DFT results

HSE06 on r2SCAN geometries predicts that an H atom (neighbours Zn at 1.53 Å (which has 4 O); nearest O at 2.62 and 2.73 Å) at an O vacancy holding two H (charge 0; as two H on metals; the missing O was bonded to 2 In and 1 Ga; nearest metals Ga at 1.9 Å, In at 2.0 Å, In at 2.5 Å, Zn at 3.1 Å and Ga at 3.4 Å) in amorphous InGaZnO4 (cooled at 3 K/ps) (remark: such values missed their lab check, which had only other elements; a learned potential made the glass) has a ²H quadrupole coupling constant C_Q of 0.077 MHz and an electric-field-gradient (EFG) asymmetry η of 0.06.
LAK on r2SCAN geometries gives an H atom (of a hydroxyl; nearest O at 0.984 and 1.59 Å; its O has Ga at 1.87 Å (which has 5 O), In at 2.18 Å (6 O)) at interstitial H (charge +1; as a hydroxyl; nearest metals Ga at 2.5 Å, Ga at 2.6 Å, In at 2.7 Å, Ga at 2.7 Å and In at 2.9 Å) in amorphous In-Ga oxide (In:Ga = 1:2) (remark: such values missed their lab check, which had only other elements; a learned potential made the glass; includes a lasting rearrangement of the glass) a ²H quadrupole coupling constant C_Q of 0.222 MHz and an electric-field-gradient (EFG) asymmetry η of 0.12.
LAK on r2SCAN geometries gives an H atom (of a hydroxyl; nearest O at 0.979 and 1.99 Å; its O has Zn at 2.05 Å (which has 4 O), In at 2.23 Å (6 O), In at 2.25 Å (6 O)) at interstitial H (charge -1; as a hydroxyl; nearest metals In at 2.6 Å, Zn at 2.6 Å, In at 2.6 Å, In at 2.6 Å and Zn at 2.7 Å) in amorphous In-Ga-Zn oxide (In:Ga:Zn = 2:1:1) (remark: such values missed their lab check, which had only other elements; a learned potential made the glass; it may ionize in a larger cell; metals trap two of the electrons, and in HSE06 such forms are almost never as stable as charge +1) a ²H quadrupole coupling constant C_Q of 0.249 MHz and an electric-field-gradient (EFG) asymmetry η of 0.05.